At the DFT (r2SCAN) level, Al-Hf-Lu-O glass (cation ratio Al:Hf:Lu = 74:16:10) (remark: a learned potential made the glass) shows a total dielectric constant (electronic + ionic) of 11.316.
According to DFT (r2SCAN), amorphous Si61H34C5 at 2.059 g/cm³ (remark: a learned potential made the glass) has a total dielectric constant (electronic + ionic) of 14.679.
According to DFT (r2SCAN), Ti-Hf-Y-O glass (cation ratio Ti:Hf:Y = 66:19:15) (remark: a learned potential made the glass) has a total dielectric constant (electronic + ionic) of 28.671.
According to DFT (r2SCAN), amorphous Sn60In40 oxide (remark: a learned potential made the glass) has a total dielectric constant (electronic + ionic) of 14.821.
At the DFT (r2SCAN) level, Si0.409C0.591:H glass (34 at.% H, mass density 1.795 g cm⁻³) (remark: a learned potential made the glass) shows a total dielectric constant (electronic + ionic) of 6.058.
At the DFT (r2SCAN) level, Sn-Ga-O glass (cation ratio Sn:Ga = 51:49) (remark: a learned potential made the glass) shows a total dielectric constant (electronic + ionic) of 14.078.
According to DFT (r2SCAN), amorphous Ge44As21Se35 (remark: a learned potential made the glass) has a total dielectric constant (electronic + ionic) of 17.963.
According to DFT (r2SCAN), Zn-In-W-O glass (cation ratio Zn:In:W = 45:39:16) (remark: a learned potential made the glass) has a total dielectric constant (electronic + ionic) of 15.305.
At the DFT (r2SCAN) level, amorphous Hf45Si32Al23 oxide (remark: a learned potential made the glass) shows a total dielectric constant (electronic + ionic) of 10.483.
According to DFT (r2SCAN), IGZO glass (Ga:In:Zn = 52:39:9) (remark: a learned potential made the glass) has a total dielectric constant (electronic + ionic) of 13.909.
According to DFT (r2SCAN), amorphous Zn73Mg27 oxide (remark: a learned potential made the glass) has a total dielectric constant (electronic + ionic) of 10.893.
According to DFT (r2SCAN), Hf-Ta-Nb-O glass (cation ratio Hf:Ta:Nb = 61:33:6) (remark: a learned potential made the glass) has a total dielectric constant (electronic + ionic) of 17.887.
According to DFT (r2SCAN), amorphous Zr63Hf25Ba12 oxide (remark: a learned potential made the glass) has a total dielectric constant (electronic + ionic) of 21.097.
At the DFT (r2SCAN) level, amorphous Si61Mg39 oxide (remark: a learned potential made the glass) shows a total dielectric constant (electronic + ionic) of 5.852.
According to DFT (r2SCAN), Si0.722N0.278:H glass (28 at.% H, mass density 2.289 g cm⁻³) (remark: a learned potential made the glass) has a total dielectric constant (electronic + ionic) of 10.914.
According to DFT (r2SCAN), Se-As glass (9 at.% As, balance Se) (remark: a learned potential made the glass) has a total dielectric constant (electronic + ionic) of 8.407.
At the DFT (r2SCAN) level, Ge-Sb-Te-Se glass (23 at.% Sb, 22 at.% Te and 21 at.% Se, balance Ge) (remark: a learned potential made the glass) shows a total dielectric constant (electronic + ionic) of 27.882.
According to DFT (r2SCAN), amorphous Al64B30Ge6 oxide (remark: a learned potential made the glass) has a total dielectric constant (electronic + ionic) of 6.626.
According to DFT (r2SCAN), Al-Hf-Ti-O glass (cation ratio Al:Hf:Ti = 56:34:10) (remark: a learned potential made the glass) has a total dielectric constant (electronic + ionic) of 15.024.
At the DFT (r2SCAN) level, In-Al-Sn-Zn-O glass (cation ratio In:Al:Sn:Zn = 30:28:24:18) (remark: a learned potential made the glass) shows a total dielectric constant (electronic + ionic) of 13.917.
According to DFT (r2SCAN), amorphous Ge24Se60S16 (remark: a learned potential made the glass) has a total dielectric constant (electronic + ionic) of 7.172.
According to DFT (r2SCAN), Si30.2Zr10.1O17.9N41.8 glass (remark: a learned potential made the glass) has a total dielectric constant (electronic + ionic) of 11.867.
According to DFT (r2SCAN), Al-Zn-O glass (cation ratio Al:Zn = 64:36) (remark: a learned potential made the glass) has a total dielectric constant (electronic + ionic) of 9.392.
At the DFT (r2SCAN) level, Si0.08B0.92:H glass (25 at.% H, mass density 1.876 g cm⁻³) (remark: a learned potential made the glass) shows a total dielectric constant (electronic + ionic) of 11.457.
According to DFT (r2SCAN), amorphous Si73Al27 oxynitride with 58% N (remark: a learned potential made the glass) has a total dielectric constant (electronic + ionic) of 7.854.
At the DFT (r2SCAN) level, B22.9Mg13.4Si6.9O47.1N9.7 glass (remark: a learned potential made the glass) shows a total dielectric constant (electronic + ionic) of 6.282.
According to DFT (r2SCAN), Ti-Ga-Ge-Si-O glass (cation ratio Ti:Ga:Ge:Si = 30:29:21:20) (remark: a learned potential made the glass) has a total dielectric constant (electronic + ionic) of 10.069.
At the DFT (r2SCAN) level, Zn-In-Si-Sn-O glass (cation ratio Zn:In:Si:Sn = 63:16:11:10) (remark: a learned potential made the glass) shows a total dielectric constant (electronic + ionic) of 12.460.
According to DFT (r2SCAN), Si0.5C0.5:H glass (32 at.% H, mass density 2.197 g cm⁻³) (remark: a learned potential made the glass) has a total dielectric constant (electronic + ionic) of 7.435.
At the DFT (r2SCAN) level, amorphous Sn50Zn34Al16 oxide (remark: a learned potential made the glass) shows a total dielectric constant (electronic + ionic) of 14.018.
According to DFT (r2SCAN), amorphous Zr30Hf25Si25Mg20 oxide (remark: a learned potential made the glass) has a total dielectric constant (electronic + ionic) of 13.823.
At the DFT (r2SCAN) level, In-Zn-Al-O glass (cation ratio In:Zn:Al = 38:38:24) (remark: a learned potential made the glass) shows a total dielectric constant (electronic + ionic) of 13.502.